Calculated properties

WIr3Si4 (Pmc21)
functional: r2SCAN
mass per unit volume: 12.63 g cm⁻³
energy relative to competing phases: 92 meV/atom
energy of cohesion: 6.53 eV atom⁻¹
N(EF): 0.44 per eV per atom

Ca2SnS4 (I-42d), spin polarization neglected
functional: r2SCAN+rVV10
mass per unit volume: 2.91 g cm⁻³
energy of cohesion: 4.47 eV atom⁻¹
expt.: Ca2SnS4 (orthorhombic, Pnma): density 2.9256 g/cm³ (calculated from X-ray cell)